Calculated properties

zincite (ZnO), gold dopant on a zinc site, most stable configuration of each charge state; DFT-HSE06 (remark: not checked against measurements); change in charged-state formation energy at EF = VBM, q = -1, hydrostatic ΔV/V = -1.5%: 123 meV; change in charged-state formation energy at EF = VBM, q = -1, hydrostatic ΔV/V = +1.5%: -127 meV; formation energy at -2% (001) biaxial strain relative to the unstrained crystal, charge state -1, Fermi level at the valence band maximum: 182 meV; formation energy at +2% (001) biaxial strain relative to the unstrained crystal, charge state -1, Fermi level at the valence band maximum: -215 meV; strain-induced shift in formation energy for the lowest-energy defect orientation, uniaxial stress along [100], -1% strain, q = -1, EF = E_VBM: 4 meV; strain-induced shift in formation energy for the lowest-energy defect orientation, uniaxial stress along [100], +1% strain, q = -1, EF = E_VBM: -52 meV
beta-Si₃N₄, complex of a boron dopant on a silicon site and a germanium dopant on a silicon site, most stable configuration of each charge state; DFT-HSE06 (remark: the supercell may bias an open shell's anisotropy; not checked against measurements); ΔEf (q = 0) at a hydrostatic volume change ΔV/V0 = -1.5%: -69 meV; ΔEf (q = 0) at a hydrostatic volume change ΔV/V0 = +1.5%: 62 meV; change in defect formation energy at -2% biaxial strain in the (001) plane for charge state 0: -59 meV; change in defect formation energy at +2% biaxial strain in the (001) plane for charge state 0: -26 meV; formation energy at -1% strain under [100] uniaxial stress relative to the unstrained crystal, charge state 0, energetically most favourable orientation: -17 meV; formation energy at +1% strain under [100] uniaxial stress relative to the unstrained crystal, charge state 0, energetically most favourable orientation: -11 meV
cubic ZnSe, phosphorus dopant on a selenium site, most stable configuration of each charge state; DFT-HSE06 (remark: not checked against measurements); ΔEf (q = 0) at a hydrostatic volume change ΔV/V0 = -1.5%: -22 meV; formation energy shift for q = 0 under -2% in-plane biaxial strain on (001), energetically preferred orientation: -82 meV; formation energy at -1% strain under [110] uniaxial stress relative to the unstrained crystal, charge state 0, energetically most favourable orientation: -37 meV
Ge-I, complex of a substitutional indium dopant and a substitutional antimony dopant, most stable configuration of each charge state; DFT-HSE06; ΔEf (q = 0) at a hydrostatic volume change ΔV/V0 = -1.5%: 152 meV; ΔEf (q = 0) at a hydrostatic volume change ΔV/V0 = +1.5%: -147 meV; formation energy shift for q = 0 under -2% in-plane biaxial strain on (001), energetically preferred orientation: 262 meV; formation energy shift for q = 0 under +2% in-plane biaxial strain on (001), energetically preferred orientation: -257 meV; formation energy at -1% strain under [110] uniaxial stress relative to the unstrained crystal, charge state 0, energetically most favourable orientation: 60 meV; formation energy at +1% strain under [110] uniaxial stress relative to the unstrained crystal, charge state 0, energetically most favourable orientation: -67 meV
4H-SiC in P63mc, Ti on Si's site next to interstitial O, in its lowest form at each charge; DFT-HSE06 (remark: not checked against measurements); ΔEf (q = 0) at a hydrostatic volume change ΔV/V0 = -1.5%: 327 meV; ΔEf (q = 0) at a hydrostatic volume change ΔV/V0 = +1.5%: -317 meV; change in defect formation energy at -2% biaxial strain in the (001) plane for charge state 0: 490 meV; change in defect formation energy at +2% biaxial strain in the (001) plane for charge state 0: -488 meV; formation energy at -1% strain under [100] uniaxial stress relative to the unstrained crystal, charge state 0, energetically most favourable orientation: 56 meV; formation energy at +1% strain under [100] uniaxial stress relative to the unstrained crystal, charge state 0, energetically most favourable orientation: -118 meV
HfZrO4 in Pc, Ta on Hf's site next to Y on Zr's site, an ordered alloy, in its lowest form at each charge; DFT-HSE06 (remark: the supercell may bias an open shell's anisotropy; not checked against measurements); change in charged-state formation energy at EF = VBM, q = -1, hydrostatic ΔV/V = -1.5%: 107 meV; change in charged-state formation energy at EF = VBM, q = -1, hydrostatic ΔV/V = +1.5%: -97 meV; formation energy at -2% (001) biaxial strain relative to the unstrained crystal, charge state -1, Fermi level at the valence band maximum: 144 meV; formation energy at +2% (001) biaxial strain relative to the unstrained crystal, charge state -1, Fermi level at the valence band maximum: -131 meV; formation energy change ΔE_form at the VBM for defect charge -1 (uniaxial stress ∥ [100], -1% strain): -14 meV; formation energy change ΔE_form at the VBM for defect charge -1 (uniaxial stress ∥ [100], +1% strain): 14 meV
w-AlN, complex of a titanium dopant on an aluminum site and a zirconium dopant on an aluminum site, most stable configuration of each charge state; DFT-HSE06 (remark: not checked against measurements); ΔEf (q = 0) at a hydrostatic volume change ΔV/V0 = -1.5%: 256 meV; ΔEf (q = 0) at a hydrostatic volume change ΔV/V0 = +1.5%: -249 meV; change in defect formation energy at -2% biaxial strain in the (001) plane for charge state 0: 848 meV; change in defect formation energy at +2% biaxial strain in the (001) plane for charge state 0: -857 meV; formation energy at -1% strain under [100] uniaxial stress relative to the unstrained crystal, charge state 0, energetically most favourable orientation: 146 meV; formation energy at +1% strain under [100] uniaxial stress relative to the unstrained crystal, charge state 0, energetically most favourable orientation: -160 meV
alpha-Al₂O₃, complex of a germanium dopant on an aluminum site and a silicon dopant on an aluminum site, most stable configuration of each charge state; DFT-HSE06 (remark: not checked against measurements); ΔEf (q = 0) at a hydrostatic volume change ΔV/V0 = -1.5%: 206 meV; ΔEf (q = 0) at a hydrostatic volume change ΔV/V0 = +1.5%: -204 meV; change in defect formation energy at -2% biaxial strain in the (001) plane for charge state 0: 506 meV; change in defect formation energy at +2% biaxial strain in the (001) plane for charge state 0: -528 meV; formation energy at -1% strain under [100] uniaxial stress relative to the unstrained crystal, charge state 0, energetically most favourable orientation: 87 meV; formation energy at +1% strain under [100] uniaxial stress relative to the unstrained crystal, charge state 0, energetically most favourable orientation: -97 meV